Computed values

r²SCAN with HSE06 band edges run on Sr5Ge2N6 [C2/c], Ge on N's site, site 8f at 0.22 0.07 0.44 (remark: further charges may be stable) finished: emission bandwidth at 300 K for hole capture by a center of charge -1 = 0.43 eV
r2SCAN meta-GGA run on orthorhombic YCr6Ge6(011) [Amm2], outermost layer 2 Ge, subsurface Y and, on the other side, outermost layer 2 Ge, subsurface 2 Cr finished: average surface energy = 1.26 J/m², tensile surface stress averaged over both faces and all in-plane directions = 0.2 N/m
r²SCAN with HSE06 band edges run on stannite-type Cu2ZnSnS4, interstitial hydrogen atom (H_{i}) (remark: further charges may be stable) finished: (+/-) transition level above the valence band = 1.06 eV, (+/-) transition level below the conduction band = 0.10 eV
r²SCAN+rVV10 with HSE06 band edges run on monoclinic ordered CuInTe1.5S0.5 [C2], chromium substituting for copper (CrCu), at the defect's most favorable μ limit finished: E_f(q = +1, EF = E_VBM) = 1.10 eV, E_f(q = 0, EF = E_VBM) = 1.60 eV, E_f(q = -2, EF = E_VBM) = 4.31 eV
r2SCAN meta-GGA run on orthorhombic TbGa(001) [Cmcm], outermost layer TbGa, subsurface TbGa finished: surface energy σ = 1.3 J/m²
r²SCAN with HSE06 band edges run on aragonite CaCO3 [Pnma], S on O's site, site 4c at 0.1 0.25 0.58 (remark: further charges may be stable) finished: number of unpaired spins in charge state +2 = 0.00, number of unpaired spins in charge state +1 = 1, number of unpaired spins in charge state 0 = 0.00
r2SCAN meta-GGA run on hexagonal CaZnGe(10-10) [P6_3/mmc], outermost layer 2 Ca, subsurface ZnGe and, on the other side, outermost layer ZnGe, subsurface ZnGe finished: average surface energy = 1.27 J/m², tensile surface stress averaged over both faces and all in-plane directions = 1.1 N/m
r2SCAN meta-GGA run on La5Sn2O12 [C2/m], (11-2) surface, ending in O over SnO4, O and 5 La finished: Δz of surface O (positive away from the slab center) = 0.00 Å
r²SCAN with HSE06 band edges run on monoclinic Pb2(SO4)F2 [C2/c], antisite fluorine on the oxygen sublattice (FO), Wyckoff site 8f, x = 0.09, y = 0.36, z = 0.29, optimal growth conditions for forming this defect finished: E_f(q = +1, EF = E_VBM) = -1.31 eV, E_f(q = -1, EF = E_VBM) = 3.09 eV
r²SCAN with HSE06 band edges run on hexagonal Ba3MgSb2O9 [P6_3/mmc], oxygen vacancy (VO), Wyckoff site 6h, x = 0.52, y = 0.04, z = 0.25 finished: 0–0 transition energy for hole capture starting from charge state +1 = 2.56 eV, structural relaxation energy after a defect of charge +1 captures a hole = 1.43 eV, average phonon energy ⟨ħω⟩ for hole trapping at a defect of charge +1 = 46 meV, S (Huang–Rhys, lower bound) for h⁺ capture at q = +1 = 31.0, classical NMP hole-capture barrier (initial charge state +1) = 0.22 eV, emission peak energy for radiative hole capture in charge state +1 = 1.13 eV
r²SCAN+rVV10 with HSE06 band edges run on orthorhombic GaTeCl [Pnnm], native tellurium interstitial (Te_{i}) (remark: further charges may be stable) finished: number of unpaired spins in charge state +4 = 0.00, number of unpaired spins in charge state +3 = 1, number of unpaired spins in charge state +2 = 0.00, number of unpaired spins in charge state +1 = 1, number of unpaired spins in charge state 0 = 0.00, number of unpaired spins in charge state -2 = 0.00
HSE06 hybrid DFT run on orthorhombic CsTaB2O6(110) [Pmn2_1], outermost layer O (out of BO2), subsurface BO (out of BO2) and 2 O, from the bulk band edges finished: IP = 6.8 eV
DD-RSH-CAM run on orthorhombic TlLaGeSe4 [Pbca], thallium vacancy (VTl) (remark: further charges may be stable) finished: acceptor ionization energy (0/-) = 0.06 eV, (0/-) acceptor level below the conduction band = 2.16 eV
r²SCAN with HSE06 band edges run on trigonal La2O2Se [P-3m1], antisite oxygen on the selenium sublattice (OSe), at the defect's most favorable μ limit (remark: further charges may be stable) finished: formation energy ΔEf with the Fermi level at the center of the bandgap = 0.72 eV
r²SCAN+rVV10 with HSE06 band edges run on antifluorite Na2Se [Fm-3m], N on Se's site finished: 0–0 transition energy for hole capture starting from charge state -1 = 2.33 eV, structural relaxation energy after a defect of charge -1 captures a hole = 0.60 eV, average phonon energy ⟨ħω⟩ for hole trapping at a defect of charge -1 = 25 meV, S (Huang–Rhys, lower bound) for h⁺ capture at q = -1 = 23.5, classical NMP hole-capture barrier (initial charge state -1) = 1.25 eV, emission peak energy for radiative hole capture in charge state -1 = 1.73 eV
r2SCAN meta-GGA run on monoclinic Ba2ZnO3(010) [C2/c], outermost layer 2 Ba, subsurface 2 O, from the bulk band edges finished: conduction band minimum below the vacuum level = -0.7 eV
r²SCAN+rVV10 with HSE06 band edges run on 2H-SnS2, oxygen substituting for sulfur (OS) finished: (+/0) donor level above the valence band = 0.05 eV, donor ionization energy (+/0) = 2.27 eV
r²SCAN with HSE06 band edges run on tetragonal BaCuSeF [P4/nmm], selenium vacancy (VSe), at the defect's most favorable μ limit finished: E_f(q = +2, EF = E_VBM) = 1.25 eV, E_f(q = +1, EF = E_VBM) = 2.29 eV, E_f(q = 0, EF = E_VBM) = 2.38 eV, E_f(q = -1, EF = E_VBM) = 4.33 eV, E_f(q = -2, EF = E_VBM) = 6.47 eV
HSE06 hybrid DFT run on cubic ordered ZnTe0.25Se0.75 [P-43m], antisite tellurium on the zinc sublattice (TeZn) finished: PL FWHM (300 K, electron capture, initial charge +1) = 0.38 eV
r2SCAN meta-GGA run on o-HfO2 [Pca2_1], oxygen vacancy (VO) finished: (2+/+) double donor level above the valence band = 2.96 eV, (+/0) donor level above the valence band = 3.11 eV, acceptor ionization energy (0/-) = 4.47 eV, (-/2-) double acceptor level above the valence band = 4.70 eV
r²SCAN+rVV10 run on hexagonal Na2Se2(10-10) [P6_3/mmc], outermost layer Na (out of NaSe2), subsurface 2 Se (out of NaSe2) and 2 Na finished: surface energy σ = 0.4 J/m²
r²SCAN with HSE06 band edges run on hexagonal WSi2 [P6_222], antimony substituting for silicon (SbSi), at the defect's most favorable μ limit finished: E_f(q = +1, EF = E_VBM) = 3.12 eV, E_f(q = 0, EF = E_VBM) = 3.56 eV
r²SCAN+rVV10 with HSE06 band edges run on rhombohedral K4BeP2 [R-3m], copper substituting for beryllium (CuBe) (remark: further charges may be stable) finished: acceptor ionization energy (0/-) = 1.52 eV, (0/-) acceptor level below the conduction band = 0.37 eV
r²SCAN+rVV10 run on monoclinic CdSnSbAs(001) [Cc], outermost layer SbAs, subsurface CdSn finished: work function φ = 5.0 eV
r²SCAN with HSE06 band edges run on wurtzite-stannite Cu2ZnSiSe4, magnesium substituting for copper (MgCu), at the defect's most favorable μ limit finished: E_f(q = +1, EF = E_VBM) = 0.14 eV, E_f(q = 0, EF = E_VBM) = 1.80 eV
r²SCAN+rVV10 with HSE06 band edges run on Ga2Te5 [Cmc21], I on Te's site, site 4a at 0 0.14 0.57, in the growth that favours it most finished: formation energy ΔEf with the Fermi level at the center of the bandgap = 1.10 eV
r²SCAN+rVV10 with HSE06 band edges run on Zn4(P2S6)3 [C2/m] finished: p-type Fermi-level pinning energy relative to the valence band maximum = 0.14 eV
r²SCAN with HSE06 band edges run on monoclinic double perovskite Sr2CaMoO6, nitrogen substituting for oxygen (NO), 4e site at (0.36, 0.23, 0.05), most favorable growth conditions for the defect (remark: further charges may be stable) finished: formation energy ΔEf with the Fermi level at the center of the bandgap = 1.98 eV
r²SCAN+rVV10 with HSE06 band edges run on rhombohedral NaDySe2 [R-3m], antisite dysprosium on the sodium sublattice (DyNa), at the defect's most favorable μ limit (remark: further charges may be stable) finished: E_f(q = +2, EF = E_VBM) = -4.16 eV, E_f(q = +1, EF = E_VBM) = -1.71 eV, E_f(q = 0, EF = E_VBM) = 0.87 eV
r2SCAN meta-GGA run on tetragonal La5Ir4Sn10(100) [P4/mbm], outermost layer Sn, subsurface La finished: work function φ = 4.1 eV
r2SCAN meta-GGA run on orthorhombic Sr2Au3Ga5 [Ibam], neutral gallium vacancy (VGa), Wyck. 4b, frac. coords. 0.5 0 0.25, Ga-rich environment finished: formation energy before relaxation = 1.06 eV
r2SCAN meta-GGA run on tetragonal SrNiSn3(101) [I4mm], outermost layer half a plane of Sr, subsurface Sn and Ni finished: work function φ = 2.9 eV